Relaxed structures from a DFT study of Ge on Al's site at the threading screw (c-type) dislocation in AlN (P63mc)

They can include metastable forms and reference structures, such as a clean host or a free molecule. Learned potentials proposed many of the starting structures, and made any amorphous part.

The defect in the dipole's cell (Al335GeN336, charge +1), relaxed in r2SCAN:
672
Lattice="17.0646 -18.8737 2.4891 20.2065 18.8737 -2.4891 0 0 9.9566" pbc="T T T"
N 26.643 11.684 -1.418
N 17.379 11.67 -1.332
N 15.846 14.324 -1.321
N 20.46 11.692 -1.207
N 23.552 11.694 -1.237
N 18.911 14.406 -1.104
N 22.006 14.405 -1.052
Al 14.233 9.886 -1.023
Al 26.668 9.882 -0.874
Al 15.804 7.22 -0.824
Al 17.354 9.881 -0.766
Al 15.8 12.537 -0.827
N 20.449 17.112 -0.8
Al 25.115 7.19 -0.745
Al 20.454 9.887 -0.655
Al 23.56 9.888 -0.691
Al 25.116 12.58 -0.677
Al 17.35 4.503 -0.555
Al 18.903 7.189 -0.647
Al 22.009 7.189 -0.62
Al 18.9 12.584 -0.626
Al 22.007 12.585 -0.576
Al 20.456 4.496 -0.464
Al 23.573 4.492 -0.517
Al 17.339 15.272 -0.521
Al 20.451 15.278 -0.394
Al 18.907 1.809 -0.228
Al 22.021 1.806 -0.218
N 4.91 4.509 -0.108
N 31.189 1.861 -0.014
Al 23.53 -0.882 0.119
Al 1.797 0.883 0.085
Al 4.895 0.883 0.087
Al 35.952 0.881 0.13
N 7.978 4.615 0.095
Al 14.123 -0.919 0.199
Al 7.938 0.928 0.247
N 9.332 2.075 0.171
N 32.832 4.519 0.209
Al 26.572 -0.926 0.304
Al 32.759 0.922 0.254
N 9.598 7.206 0.402
Al 15.769 -3.574 0.498
Al 25.084 -3.592 0.533
Al 6.455 3.593 0.479
N 11.156 9.891 0.545
N 11.069 -4.498 0.601
N 11.159 4.502 0.587
N 29.789 -4.502 0.671
Al 29.694 -1.5 0.737
Al 11.063 1.5 0.672
N 29.71 4.502 0.683
Al 12.666 -3.524 0.824
Al 7.983 6.346 0.807
N 12.71 7.203 0.76
Al 26.605 -6.345 0.896
Al 31.309 3.526 0.896
Al 9.449 3.77 0.88
N 28.188 7.193 0.881
N 14.259 9.898 0.878
Al 28.077 -3.77 0.953
N 12.874 1.958 1.039
N 26.633 9.879 1.026
N 7.977 -4.483 1.055
N 31.506 -1.957 1.103
N 26.62 4.485 1.126
N 14.283 4.551 1.097
N 15.818 7.209 1.077
N 17.363 9.899 1.133
N 15.806 12.602 1.068
Al 11.127 -6.28 1.179
N 9.56 -1.735 1.22
Al 11.122 6.301 1.166
N 25.083 7.188 1.151
N 20.451 9.895 1.246
N 23.541 9.897 1.209
N 25.09 12.598 1.225
Al 9.569 -8.987 1.319
Al 29.744 -6.298 1.27
N 4.9 -4.473 1.344
N 28.198 1.735 1.286
N 17.348 4.471 1.345
Al 29.777 6.28 1.281
N 18.903 7.181 1.254
N 21.995 7.183 1.281
Al 12.676 8.996 1.318
N 18.905 12.609 1.273
N 21.997 12.604 1.324
N 20.445 4.471 1.438
N 23.543 4.474 1.386
N 17.349 15.315 1.37
Al 9.562 -3.615 1.51
N 6.426 -1.772 1.526
Al 28.219 8.982 1.466
Al 14.224 11.689 1.473
N 20.448 15.307 1.504
Al 8.013 -6.298 1.551
Al 31.335 -3.675 1.631
N 34.403 -1.743 1.627
N 15.772 1.745 1.581
N 25.066 1.773 1.573
Al 28.206 3.617 1.583
Al 12.707 3.678 1.558
Al 14.239 6.342 1.575
Al 26.66 6.297 1.639
Al 15.789 9.005 1.62
N 3.347 -1.766 1.665
N 18.883 1.766 1.673
N 21.987 1.767 1.684
Al 25.103 8.983 1.718
Al 17.34 11.689 1.745
Al 26.65 11.653 1.664
Al 15.765 14.39 1.733
Al 17.337 6.296 1.813
Al 18.895 8.988 1.799
Al 22 8.989 1.834
Al 23.553 11.684 1.841
Al 6.465 -3.608 1.914
Al 15.775 3.606 1.915
Al 20.446 6.292 1.914
Al 23.553 6.293 1.863
Al 20.446 11.687 1.869
N 17.306 -0.933 1.994
N 20.427 -0.927 1.987
N 23.53 -0.933 2.025
N 1.792 0.929 1.986
N 4.897 0.934 1.993
N 35.943 0.937 2.025
Al 25.107 3.608 1.967
Al 18.881 14.385 1.972
Al 21.998 14.38 2.024
Al 3.355 -3.599 2.073
N 14.1 -0.978 2.12
N 7.942 0.944 2.113
Al 18.886 3.6 2.077
Al 21.997 3.6 2.093
Al 7.878 -0.883 2.223
N 26.574 -0.94 2.169
Al 32.772 -0.942 2.244
Al 10.666 -0.714 2.203
Al 14.14 0.946 2.188
N 32.737 0.981 2.174
N 18.865 -14.374 2.332
N 18.874 -3.612 2.266
N 21.986 -3.614 2.287
Al 4.889 -0.91 2.334
Al 29.306 0.715 2.268
Al 17.319 0.911 2.338
Al 26.52 0.888 2.277
Al 20.434 17.07 2.27
N 15.743 -14.37 2.422
N 15.757 -3.619 2.393
N 25.098 -3.622 2.438
Al 1.795 -0.908 2.372
Al 35.952 -0.907 2.37
Al 20.433 0.911 2.373
Al 23.528 0.911 2.365
N 10.972 1.001 2.433
N 6.469 3.626 2.385
N 17.316 -11.685 2.519
N 20.424 -11.677 2.491
N 18.875 -8.989 2.528
N 17.323 -6.3 2.501
N 20.429 -6.296 2.45
N 23.544 -6.303 2.544
N 29.604 -1.002 2.499
N 23.52 -11.647 2.607
N 15.771 -9 2.64
N 21.978 -8.979 2.563
N 14.203 -11.671 2.693
N 25.098 -8.996 2.74
N 14.211 -6.337 2.695
N 12.64 -3.68 2.73
Al 15.744 -1.764 2.73
Al 18.873 -1.776 2.67
Al 21.981 -1.779 2.69
Al 3.348 1.78 2.672
N 9.551 3.699 2.74
N 8.022 6.329 2.708
N 26.646 -6.326 2.796
N 28.178 -3.698 2.812
Al 25.064 -1.784 2.82
Al 6.431 1.786 2.773
Al 34.382 1.769 2.776
N 31.283 3.684 2.801
Al 17.312 -15.299 2.872
Al 20.419 -15.3 2.854
N 12.644 -8.989 2.888
Al 20.431 -4.47 2.919
Al 14.204 -15.296 3.037
Al 18.875 -12.605 3.032
N 11.076 -11.674 2.995
Al 18.883 -7.18 3.046
Al 17.33 -4.47 2.97
Al 23.535 -4.48 3.008
Al 9.491 1.852 3.045
Al 4.907 4.482 2.967
Al 15.766 -12.6 3.131
Al 21.975 -12.593 3.079
Al 17.33 -9.902 3.116
Al 20.43 -9.89 3.081
Al 21.982 -7.173 3.103
N 11.084 -6.299 3.08
Al 28.122 -1.852 3.109
N 11.159 6.278 3.067
Al 23.521 -9.874 3.225
N 9.533 -8.986 3.218
Al 15.786 -7.199 3.196
N 29.78 -6.278 3.171
Al 14.241 -4.532 3.178
Al 7.978 4.522 3.227
Al 32.885 4.535 3.248
N 29.735 6.303 3.183
N 12.71 8.973 3.218
Al 14.223 -9.891 3.324
Al 25.075 -7.198 3.284
Al 26.604 -4.52 3.298
Al 12.726 -1.954 3.314
Al 12.665 -12.584 3.377
N 9.422 -3.722 3.38
Al 31.366 1.958 3.38
N 28.191 8.992 3.367
N 14.265 11.677 3.371
Al 26.639 -9.878 3.476
Al 12.674 -7.198 3.478
N 7.955 -6.327 3.451
N 31.298 -3.521 3.529
N 12.674 3.523 3.456
N 28.069 3.725 3.453
N 14.252 6.272 3.469
N 26.607 6.332 3.541
Al 9.57 7.192 3.473
N 15.81 8.978 3.518
Al 11.117 -9.895 3.622
Al 28.19 -7.187 3.586
N 25.08 8.996 3.618
Al 11.129 9.89 3.624
N 17.368 11.682 3.641
N 26.634 11.673 3.565
N 15.833 14.388 3.616
Al 11.098 -4.509 3.666
Al 11.077 4.496 3.685
Al 29.742 4.511 3.749
N 17.351 6.268 3.712
N 18.907 8.976 3.698
N 21.997 8.984 3.736
N 23.548 11.7 3.741
Al 9.563 -7.206 3.837
Al 29.703 -4.493 3.767
N 6.426 -3.573 3.824
N 10.963 -1.374 3.798
N 15.79 3.561 3.806
N 20.446 6.272 3.813
N 23.535 6.277 3.765
Al 12.667 7.191 3.849
N 20.456 11.692 3.77
N 29.605 1.372 3.863
N 25.073 3.575 3.877
N 18.91 14.4 3.874
N 22.008 14.406 3.926
N 3.336 -3.569 3.972
N 18.889 3.571 3.975
N 21.984 3.57 3.992
Al 28.213 7.204 3.951
Al 14.23 9.886 3.957
N 7.9 -0.865 4.07
N 14.133 0.863 4.103
N 26.544 0.867 4.125
Al 26.659 9.879 4.108
Al 15.792 12.575 4.128
Al 7.963 -4.592 4.17
Al 9.284 -2.053 4.205
N 4.876 -0.873 4.233
N 32.76 -0.86 4.159
N 17.314 0.874 4.231
Al 14.203 4.488 4.151
Al 26.608 4.592 4.242
Al 15.78 7.191 4.153
Al 25.089 7.219 4.236
Al 17.342 9.883 4.207
N 20.466 17.109 4.172
Al 31.097 -1.762 4.325
N 1.787 -0.875 4.271
N 35.942 -0.87 4.263
N 20.429 0.877 4.272
N 23.519 0.874 4.265
Al 12.47 1.767 4.261
Al 27.926 2.053 4.269
Al 18.888 7.187 4.329
Al 20.447 9.887 4.323
Al 23.551 9.898 4.288
Al 25.115 12.584 4.302
Al 4.897 -4.501 4.422
Al 17.318 4.494 4.42
Al 21.995 7.194 4.359
Al 18.897 12.581 4.352
Al 22.004 12.587 4.402
Al 20.436 4.497 4.514
Al 23.54 4.502 4.464
Al 17.346 15.267 4.456
N 15.813 -1.826 4.626
N 18.9 -1.813 4.569
N 22.012 -1.813 4.591
Al 34.344 -1.798 4.647
N 3.375 1.813 4.572
Al 15.714 1.803 4.601
Al 20.456 15.276 4.581
Al 3.34 -1.807 4.749
Al 6.427 -1.807 4.662
N 25.15 -1.811 4.721
N 6.512 1.812 4.673
Al 18.867 1.808 4.743
Al 25.067 1.808 4.709
N 34.445 1.83 4.671
N 17.309 -15.256 4.772
N 20.423 -15.258 4.755
N 20.442 -4.504 4.821
Al 21.98 1.808 4.767
N 14.192 -15.25 4.933
N 18.876 -12.574 4.935
N 17.342 -4.512 4.871
N 23.568 -4.501 4.911
N 9.693 1.857 4.902
N 4.934 4.502 4.869
N 15.765 -12.565 5.033
N 21.981 -12.562 4.982
N 17.349 -9.883 5.049
N 20.419 -9.871 5.017
N 18.886 -7.213 4.981
N 21.996 -7.186 5.007
N 28.33 -1.859 4.966
N 23.535 -9.876 5.126
N 15.793 -7.225 5.097
N 14.273 -4.613 5.074
N 12.917 -2.072 5.146
Al 17.354 -0.878 5.067
Al 20.451 -0.88 5.065
Al 23.566 -0.88 5.11
Al 1.815 0.884 5.064
Al 4.931 0.88 5.076
Al 35.99 0.885 5.097
N 8.055 4.516 5.117
N 32.91 4.622 5.145
Al 17.304 -17.093 5.175
N 14.219 -9.876 5.224
N 25.11 -7.203 5.182
N 26.687 -4.519 5.189
Al 14.31 -0.923 5.224
Al 26.76 -0.922 5.234
Al 8.125 0.922 5.177
N 31.554 2.08 5.213
N 12.652 -12.534 5.268
Al 18.895 -3.569 5.347
Al 32.948 0.929 5.281
Al 18.871 -14.405 5.409
N 26.667 -9.888 5.375
N 12.652 -7.204 5.38
Al 22.002 -3.573 5.363
N 9.61 7.194 5.371
Al 15.766 -14.399 5.499
N 11.093 -9.885 5.523
N 28.237 -7.202 5.484
Al 20.462 -6.258 5.534
Al 15.793 -3.587 5.458
Al 25.108 -3.576 5.528
Al 6.478 3.577 5.474
N 11.158 9.882 5.524
Al 17.332 -11.725 5.603
Al 20.426 -11.716 5.574
Ge 18.885 -8.983 5.611
Al 22.004 -8.958 5.649
Al 17.319 -6.267 5.581
Al 23.551 -6.271 5.626
N 11.091 -4.499 5.565
Al 11.184 -1.496 5.648
N 11.179 4.499 5.579
N 29.731 4.507 5.649
Al 23.519 -11.673 5.697
Al 15.771 -8.986 5.726
N 9.538 -7.197 5.737
N 29.809 -4.502 5.661
Al 29.825 1.501 5.714
N 12.707 7.189 5.746
Al 14.229 -11.676 5.767
Al 25.089 -8.986 5.817
Al 14.26 -6.34 5.788
Al 9.581 3.526 5.802
Al 8.023 6.291 5.779
Al 26.647 -6.292 5.867
Al 12.799 -3.765 5.858
Al 28.21 -3.526 5.876
Al 31.442 3.772 5.931
N 28.187 7.21 5.852
N 14.262 9.88 5.856
Al 12.672 -8.992 5.965
N 9.374 -1.955 6.017
N 14.271 4.483 6.033
N 15.813 7.186 6.049
N 26.643 9.902 6.008
N 15.846 12.543 6.029
Al 11.12 -11.679 6.08
Al 11.125 -6.297 6.144
N 7.965 -4.548 6.075
N 28.014 1.96 6.081
N 26.609 4.554 6.147
N 25.079 7.212 6.136
N 17.37 9.874 6.106
N 12.688 1.736 6.199
Al 11.119 6.282 6.157
Al 29.775 6.302 6.249
N 18.906 7.175 6.23
N 20.456 9.892 6.225
N 23.544 9.906 6.189
N 25.103 12.61 6.201
Al 9.57 -8.99 6.294
Al 29.741 -6.282 6.26
N 4.899 -4.467 6.322
N 31.322 -1.734 6.264
N 17.348 4.473 6.323
N 21.997 7.183 6.26
Al 12.679 8.984 6.296
N 18.917 12.597 6.253
N 22.006 12.606 6.302
N 20.45 4.469 6.416
N 23.545 4.472 6.364
Al 28.225 8.998 6.445
Al 14.241 11.668 6.44
N 17.381 15.3 6.366
Al 9.54 -3.675 6.537
N 15.821 1.773 6.505
Al 12.685 3.617 6.489
Al 14.234 6.298 6.529
N 20.469 15.306 6.481
Al 8.008 -6.338 6.553
Al 31.312 -3.616 6.561
N 3.364 -1.763 6.65
N 34.452 -1.771 6.551
N 6.475 -1.743 6.558
N 25.116 1.746 6.606
N 18.901 1.768 6.645
Al 28.185 3.678 6.609
Al 26.656 6.342 6.641
Al 15.791 8.986 6.593
Al 26.674 11.688 6.643
N 22.006 1.765 6.668
Al 25.108 9.004 6.701
Al 17.363 11.653 6.723
Al 15.846 14.282 6.731
Al 17.339 6.293 6.791
Al 23.557 6.294 6.842
Al 18.902 8.978 6.777
Al 22.006 8.989 6.813
Al 20.458 11.682 6.848
Al 23.564 11.692 6.819
Al 6.471 -3.602 6.893
Al 15.782 3.609 6.893
Al 25.116 3.604 6.947
Al 20.45 6.289 6.892
N 17.352 -0.931 6.972
N 20.456 -0.926 6.966
N 23.576 -0.934 7.005
N 1.819 0.929 6.964
N 4.941 0.935 6.971
N 35.987 0.935 7.002
Al 18.913 14.373 6.952
Al 22.017 14.38 7.003
N 17.327 -17.057 7.073
Al 3.36 -3.596 7.054
N 14.307 -0.942 7.09
N 32.945 0.943 7.146
N 8.149 0.98 7.098
Al 18.893 3.601 7.052
Al 22.004 3.598 7.075
N 18.891 -3.612 7.246
N 26.782 -0.978 7.154
Al 8.107 -0.943 7.166
Al 30.212 -0.715 7.246
Al 11.577 0.719 7.18
Al 14.367 0.886 7.201
Al 26.748 0.945 7.222
N 18.88 -14.371 7.309
N 22.002 -3.615 7.261
Al 4.928 -0.908 7.316
Al 32.998 -0.886 7.254
Al 35.99 -0.909 7.343
Al 17.358 0.913 7.313
Al 23.567 0.909 7.349
Al 20.473 17.068 7.255
N 15.769 -14.36 7.398
N 20.438 -6.298 7.425
N 15.78 -3.621 7.364
N 25.121 -3.619 7.423
N 11.278 -0.998 7.409
Al 1.814 -0.908 7.35
Al 20.453 0.912 7.352
N 6.491 3.62 7.369
N 17.329 -11.677 7.494
N 20.434 -11.678 7.467
N 18.883 -8.986 7.493
N 21.988 -8.984 7.54
N 17.333 -6.301 7.473
N 23.552 -6.301 7.524
N 29.916 1.003 7.476
N 23.544 -11.675 7.592
N 15.781 -8.986 7.616
Al 3.375 1.78 7.647
N 14.227 -11.637 7.666
N 25.104 -9.002 7.714
N 14.228 -6.323 7.687
N 12.698 -3.696 7.717
Al 18.901 -1.775 7.653
Al 22.009 -1.779 7.665
Al 6.503 1.767 7.708
N 9.608 3.68 7.708
N 8.036 6.336 7.671
Al 20.435 -15.3 7.832
N 26.662 -6.339 7.758
N 28.236 -3.682 7.781
Al 15.817 -1.78 7.752
Al 25.138 -1.766 7.756
Al 34.455 1.786 7.797
N 31.341 3.701 7.79
Al 17.328 -15.297 7.852
N 12.649 -8.977 7.864
Al 20.445 -4.467 7.902
Al 4.918 4.473 7.949
Al 14.229 -15.279 8
Al 18.883 -12.604 8.02
N 11.09 -11.659 7.983
N 11.09 -6.274 8.046
Al 17.343 -4.471 7.95
Al 23.548 -4.475 7.991
Al 12.758 -1.848 8.022
Al 15.777 -12.592 8.112
Al 21.988 -12.602 8.066
Al 17.314 -9.909 8.144
Al 20.46 -9.904 8.107
Al 18.89 -7.151 8.072
Al 21.991 -7.175 8.09
Al 31.397 1.853 8.086
N 11.163 6.298 8.059
N 29.739 6.282 8.149
Al 23.536 -9.891 8.207
N 9.539 -8.966 8.196
Al 15.797 -7.191 8.192
N 29.785 -6.303 8.162
Al 14.271 -4.516 8.206
Al 26.633 -4.535 8.227
Al 8.005 4.534 8.156
N 12.713 8.983 8.195
Al 14.232 -9.869 8.31
Al 25.084 -7.202 8.255
Al 9.52 1.957 8.294
Al 32.915 4.522 8.275
N 28.196 8.981 8.345
N 14.269 11.672 8.341
Al 12.706 -12.526 8.365
N 7.996 -6.268 8.448
N 31.45 -3.723 8.431
N 9.575 -3.52 8.435
Al 28.153 -1.957 8.36
N 12.826 3.721 8.359
N 14.292 6.327 8.43
Al 26.641 -9.891 8.452
Al 12.678 -7.185 8.453
N 28.221 3.524 8.507
N 26.648 6.276 8.536
Al 9.571 7.195 8.456
N 15.822 8.993 8.494
Al 11.12 -9.877 8.605
Al 28.193 -7.197 8.569
Al 11.149 4.51 8.644
N 25.095 8.982 8.598
Al 11.127 9.884 8.602
Al 11.17 -4.491 8.663
Al 29.776 -4.51 8.727
Al 29.815 4.495 8.745
N 17.365 6.276 8.694
N 23.55 6.269 8.74
N 18.916 8.973 8.678
N 22.004 8.981 8.713
Al 9.58 -7.185 8.828
N 6.458 -3.558 8.784
N 29.914 -1.37 8.842
N 11.284 1.374 8.777
N 15.822 3.574 8.803
N 25.105 3.561 8.838
N 20.458 6.27 8.792
Al 12.684 7.204 8.815
Al 28.23 7.19 8.94
N 3.358 -3.568 8.953
N 14.347 0.865 9.049
N 18.912 3.571 8.952
N 22.007 3.569 8.973
Al 8.044 -4.484 9.129
N 8.115 -0.861 9.081
N 32.975 -0.865 9.103
N 26.76 0.863 9.137
Al 14.284 4.593 9.149
Al 31.593 -2.052 9.247
Al 9.775 -1.764 9.24
N 1.818 -0.875 9.249
N 4.933 -0.872 9.209
N 35.999 -0.872 9.242
N 17.372 0.875 9.212
N 23.577 0.873 9.242
Al 12.963 2.053 9.184
Al 26.69 4.486 9.2
N 20.461 0.878 9.25
Al 28.422 1.765 9.303
Al 4.929 -4.49 9.398
N 3.348 1.814 9.546
Al 6.533 -1.8 9.579
N 18.872 -1.81 9.552
N 21.985 -1.814 9.564
N 6.436 1.827 9.604
Al 15.819 1.809 9.641
Al 25.175 1.801 9.626
N 20.436 -15.259 9.731
Al 3.38 -1.804 9.72
N 15.736 -1.81 9.653
N 25.074 -1.826 9.651
Al 34.451 -1.806 9.687
N 34.369 1.813 9.698
N 17.323 -15.257 9.752
N 20.431 -4.499 9.8
N 14.214 -15.248 9.905
N 18.878 -12.574 9.916
N 17.313 -4.499 9.851
N 23.544 -4.509 9.89
N 12.557 -1.857 9.879
N 15.767 -12.565 10.011
N 21.987 -12.575 9.964
N 17.328 -9.883 10.031
N 20.428 -9.881 9.994
N 18.876 -7.194 9.959
N 21.986 -7.189 9.986
Al 20.433 -0.881 10.043
N 23.534 -9.882 10.103
N 15.768 -7.195 10.086
N 26.609 -4.617 10.123
N 14.194 -4.515 10.097
Al 17.317 -0.877 10.056
Al 17.331 -17.092 10.156
N 14.211 -9.869 10.208
N 25.086 -7.231 10.154
N 27.965 -2.076 10.193
N 12.666 -12.543 10.263
Al 18.878 -3.57 10.323
Al 21.985 -3.575 10.342
Al 18.88 -14.401 10.388
N 26.665 -9.89 10.354
N 12.637 -7.193 10.351
Al 15.779 -14.391 10.475
Al 20.429 -11.697 10.545
N 11.091 -9.884 10.502
N 28.223 -7.208 10.472
Al 20.436 -6.269 10.504
Al 17.331 -11.698 10.573
Al 18.881 -8.982 10.584
Al 21.982 -8.974 10.616
Al 17.326 -6.269 10.556
Al 23.535 -6.281 10.599
Al 23.521 -11.677 10.664
Al 15.779 -8.98 10.696
N 9.541 -7.191 10.725
Al 14.237 -11.671 10.752
Al 25.077 -9.001 10.795
Al 14.223 -6.288 10.76
Al 12.67 -8.982 10.943
Al 11.121 -11.682 11.053
N 17.299 -17.06 12.057
